Calculated properties

Within dielectric-dependent r2SCAN hybrid on r2SCAN geometries, Si-site W at the Si-core 90° partial (Shockley type, basal plane) in silicon carbide (space group P6_3mc) (4H polytype, Burgers vector 1/3⟨1-100⟩, line along ⟨11-20⟩, glide plane (0001), core structure: glide set, with the double-period reconstruction, one defect per 12.3 Å of line) (remark: the same calculation in r2SCAN missed its lab check in Si) is found to have a defect–dislocation binding energy at midgap E_F, q = 0 at the core and q = +1 in the bulk, positive for attraction of 1.24 eV.
Within r²SCAN, Re dopant on the Si lattice site at the Shockley partial with 90° between its line and Burgers vector in silicon (space group Fd-3m) (Burgers vector 1/6⟨112⟩, line along ⟨110⟩, glide plane (111), core structure: glide set, with the double-period reconstruction, one defect per 15.4 Å of line) (remark: this method missed its lab check) is found to have a segregation energy to the dislocation with E_F at VBM + 0.07 eV, sign chosen so that positive means attraction of 0.85 eV and a segregation energy to the dislocation with E_F at VBM + 0.59 eV, sign chosen so that positive means attraction of 0.84 eV.
Within HSE06 on r2SCAN geometries, S_As at the Ga core of the vacancy-type Frank partial in gallium arsenide (space group F-43m) (Burgers vector b = 1/3⟨111⟩, dislocation line ∥ ⟨110⟩, stacking fault plane (111), most stable core found, defect spacing along the line 16.0 Å) (remark: the same calculation in r2SCAN missed its lab check in Si; includes the potential of a charged line, which depends on the cell) is found to have a segregation energy to the dislocation with E_F at VBM + 0.1 eV, sign chosen so that positive means attraction of 0.45 eV and a segregation energy to the dislocation with E_F at VBM + 1.22 eV, sign chosen so that positive means attraction of 0.45 eV.